According to WC, Rb3K2LiSb2 (R-3m) (remark: doubtful) has a hole mass (harmonic mean over directions) of 1.248 m_e. At the TASK level, HgSe (P3221) (+0.8% uniaxial strain along [1-100]) shows a hole mass (harmonic mean over directions) of 1.359 m_e. Experiment gives unstrained HgSe (zinc blende, F-43m) a hole mass of 0.78 m_e. According to TASK, tetragonal Na$_{2}$LiSbTe$_{4}$ (I$\bar{4}$) has a hole mass (harmonic mean over directions) of 0.713 m_e. According to LAK, monoclinic SrMg$_{3}$SnN$_{4}$ (Cm) (remark: doubtful) has a hole mass (harmonic mean over directions) of 1.267 m_e. According to rMS-RPBEl, MgCdS2 (P3m1) has a hole mass (harmonic mean over directions) of 0.580 m_e. According to SG4, monoclinic BaCuSbTe$_{3}$ (P2$_{1}$/m) has a hole mass (harmonic mean over directions) of 0.775 m_e. According to rev-vdW-DF2, beta-PbO (Pbcm) (+3.6% (100) biaxial strain) has a hole mass (harmonic mean over directions) of 2.162 m_e and a mean in-plane stress, positive in tension of 2.684 GPa. At the DFT (LDA) level, rhombohedral Mg$_{2}$Pb$_{5}$S$_{5}$Se$_{2}$ (R3m) (remark: doubtful: the gap is so narrow that the bands may be inverted) shows a hole mass (harmonic mean over directions) of 0.168 m_e.